First-principles data

When a surface Al atom (bonded to 6 Ni and 2 Al, and to O of the adsorbate; 0.2 Å above the adsorbate-free surface's top heavy atom) beside intact adsorbed EtOH on bare NiAl(110) (coverage 1.08 per nm²) is calculated with PBEsol ΔSCF on r2SCAN+rVV10 geometries (remark: its lab check passed, but had no case like this), the Al 2p3/2 binding energy shift relative to the substrate peak is 0.43 eV.
When a surface Al atom (bonded to F and 4 O, and to Cl of the adsorbate; 1.8 Å below the adsorbate-free surface's top heavy atom) beside intact adsorbed SiMe3Cl on amorphous Al2O3 bearing 7.2 fluorine atoms per square nanometer (coverage 0.90 × 10¹⁴ cm⁻²) is calculated with PBEsol ΔSCF on r2SCAN+rVV10 geometries (remark: its lab check passed, but had no case like this; one small patch, and a learned potential made the glass; the surface is metastable, as it has a lower form), the Al 2p3/2 binding energy shift relative to the substrate peak is 0.60 eV.
When a surface Al atom (bonded to 3 N, and to N of the adsorbate; level with the adsorbate-free surface's top heavy atom) beside intact adsorbed NH3 on bare AlN (10-10) substrate (coverage 1.08 × 10¹⁴ cm⁻²) is calculated with PBEsol ΔSCF on r2SCAN+rVV10 geometries (remark: its lab check passed, but had no case like this), the Al 2p3/2 binding energy shift relative to the substrate peak is 0.40 eV.
When a surface Al atom (bonded to 6 Ru and 2 Al, and to N and Si of the adsorbate; 0.2 Å above the adsorbate-free surface's top heavy atom) beside reacted SiH2(NMe2)2 (split into C4H12N2Si (on Al and Ru) and 2 × H (on Ru)) on bare RuAl (110) substrate (coverage 1.00 × 10¹⁴ cm⁻²) is calculated with r2SCAN ΔSCF on r2SCAN+rVV10 geometries (remark: its lab check passed, but had no case like this; other products may be lower), the Al 2p3/2 binding energy shift relative to the substrate peak is 0.64 eV, the initial-state contribution to the Al 2p3/2 core-level shift relative to the substrate peak is 0.71 eV and the final-state (screening) contribution to the Al 2p3/2 binding energy shift from the substrate line is -0.07 eV.
When an Al atom (bonded to 3 N, and to O of the surface) of intact adsorbed Al(NMe2)3 on (101) face of alpha-cristobalite SiO2 carrying 4.9 hydroxyls per square nanometre as single silanols (coverage 0.61 × 10¹⁴ cm⁻²) is calculated with HSE06 ΔSCF on r2SCAN+rVV10 geometries (remark: not checked against measurements; at best metastable, as a reacted form is lower), the core-level Al 2p3/2 binding-energy shift (relative to Al bonded to 3 N in gaseous Al(NMe2)3) is 0.45 eV.
When an Al atom (bonded to 2 C and 2 Cl; one of 2 alike) of gaseous chlorodimethylaluminium dimer ([AlMe2Cl]2) (single molecule in vacuum) is calculated with r2SCAN ΔSCF on r2SCAN+rVV10 geometries (remark: its lab check passed, but lacked some of these elements), the EB(Al 2p3/2) − EB(Al 2p3/2 of Al bonded to 3 Cl in gas-phase AlCl3) is -2.56 eV, the Al 2p3/2 initial-state shift vs. Al bound to 3 Cl in AlCl3(g) is -2.33 eV and the final-state relaxation contribution to the Al 2p3/2 chemical shift from aluminum bonded to 3 chlorine atoms in the free AlCl3 molecule is -0.23 eV.
We ran HSE06 ΔSCF on r2SCAN+rVV10 geometries on an Al atom (in C4H10AlO; bonded to O and C, and to Si of the surface) of reacted AlMe2(OiPr) (split into C4H10AlO (on Si) and CH3 (on Si)) on unpassivated silicon (100) in the p(2×2) tilted-dimer structure (coverage 0.85 × 10¹⁴ cm⁻²) (remark: not checked against measurements; other products may be lower) and found that its Al 2p3/2 XPS chemical shift with respect to Al bound to O and 2 C in gas-phase dimethylaluminium isopropoxide is -0.13 eV.